{"compound": "Cr5W2", "space_group": "I4/mmm", "method": "GGA-PBEsol", "calculated E_gap [eV]": 0.00}
{"compound": "C10H6Te2", "space_group": "P-1", "system": "biaxially strained by -2.4% in the (001) plane", "method": "rVV10", "calculated E_gap [eV]": 1.65}
{"compound": "CoCu6Al7", "space_group": "P2/m", "method": "BEEF-vdW", "calculated E_gap [eV]": 0.00}
{"compound": "Sn2Ge2SeTe3", "space_group": "Cm", "system": "shear strain of +3% between the [010] and [001] directions", "method": "HSE06@PBE", "calculated E_gap [eV]": 0.59}
{"compound": "Pt3Mn4", "space_group": "R3", "system": "under 20 GPa", "method": "r²SCAN", "remark": "not the ground state", "calculated E_gap [eV]": 0.00}
{"compound": "Cs3NaS4", "space_group": "Immm", "method": "HSE", "calculated E_gap [eV]": 2.37}
{"compound": "Ba2TaNbO7", "space_group": "Amm2", "method": "GGA-PBEsol", "calculated E_gap [eV]": 2.61}
{"compound": "Pb2Ge3C", "space_group": "Cm", "system": "under 2 GPa", "method": "GGA-PBEsol", "calculated E_gap [eV]": 0.00}